RPBE//rev-vdW-DF2 run on TaF5(ads) → TaF4(ads) + F(ads) on Si-terminated TaSi2(10-12) (remark: this method puts whole depositions too far uphill) finished: energy change of the surface reaction, each species adsorbed on its own = -0.35 eV
DFT-HSE06 run on m-HfO2, substitutional Si on the Hf site (Si_Hf), charge -1, spin 1/2, about C1 symmetry, nucleus: O with 3 Hf at 2.07 to 2.15 Å, 2.66 Å from the atom with the most spin finished: ¹⁷O principal hyperfine coupling constant (smallest in magnitude) = -22.8 MHz, intermediate-magnitude principal value of the ¹⁷O hyperfine tensor = -22.9 MHz, oxygen-17 hyperfine interaction tensor eigenvalue farthest from zero = -34.8 MHz, core contribution to the ¹⁷O Fermi contact term = 2.58 MHz
PBEsol (partly with r2SCAN force constants) + T-matrix and Boltzmann transport run on cubic GaAs, substitutional Ru on the Ga site (Ru_Ga), charge +1, no free-carrier scattering, 1e20 defects/cm³ (remark: the same calculation in r2SCAN missed its lab check on dopants that give free carriers; the defect's scattering is probably a little low; from a small supercell, whose images affect the defect strongly) finished: loss of lattice thermal conductivity (LTC) at 300 K = 18 %, increase in inverse thermal conductivity at 300 K = 6.2 m K/kW
HSE06 ΔSCF on r2SCAN geometries run on amorphous indium-gallium oxide (3:1 In:Ga), O atom (neighbours In at 2.08 Å (which has 5 O), In at 2.17 Å (5 O), In at 2.20 Å (6 O), In at 2.43 Å (6 O); 2.42 Å from the defect) at interstitial H (charge -1; as H on metal; nearest metals In at 1.8 Å, In at 1.9 Å, Ga at 2.8 Å, Ga at 3.0 Å and Ga at 3.7 Å) (remark: not checked against measurements; a learned potential made the glass; usually not the lowest form at this charge; without the cell's charged background, about 0.2 eV higher per unit of positive charge) finished: O 1s core-level binding energy shift relative to the O average in the defect-free film = -0.57 eV
r2SCAN+rVV10//rev-vdW-DF2 run on the reaction Ru(cymene)(chd)* → Ru(cyclo[C(CH(CH3)2)CHCHC(CH2)CHCH])(chd)* + H* on Ru(0001) precovered with 10.1 H per nm², 1.59 nm² cell, chd: 1,3-cyclohexadiene, cymene: p-cymene (remark: the same calculation in rev-vdW-DF2 missed its lab check on clean surfaces' barriers; the search may have missed a lower arrangement of the layer) finished: energy barrier for the surface reaction from the adsorbed initial state = 0.39 eV, transition-state energy relative to that on the clean surface, both referenced to the gas phase = 0.47 eV
DFT-r2SCAN run on low-density a-InGaZnO4 model with ρ = 5.53 g·cm⁻³, Ga atom (bonded to 4 O; 3.61 Å from the defect) at an O vacancy (charge +2; the missing O was bonded to 3 In and 1 Ga; nearest metals Ga at 2.1 Å, In at 2.3 Å, In at 2.6 Å, In at 2.6 Å and Ga at 3.3 Å) (remark: such values missed their lab check; a learned potential made the glass; includes a lasting rearrangement of the glass; the sign means little, as η is near 1) finished: ⁷¹Ga quadrupole coupling C_Q (eQV_zz/h) = -27.7 MHz, ηQ = 0.99
r2SCAN+rVV10 run on a single Fe adatom on bare TiN(100), unreacted with the surface (remark: this method missed its lab check) finished: atomic binding energy to the surface, referenced to the atom in vacuum (positive if bound) = 2.59 eV
HSE06 on r2SCAN geometries run on amorphous In-Zn oxide (In:Zn = 2:1), 48 In atoms, defect-free, quenched sample 2 (remark: such values missed their lab check, which had only other elements; a learned potential made the glass) finished: average magnitude of the ¹¹⁵In quadrupole coupling constant C_Q over all In atoms = 199 MHz, mean absolute ¹¹⁵In quadrupolar coupling constant C_Q over the 20 sites coordinated by 5 O atoms = 196 MHz, mean absolute ¹¹⁵In quadrupolar coupling constant C_Q over the 27 sites coordinated by 6 O atoms = 201 MHz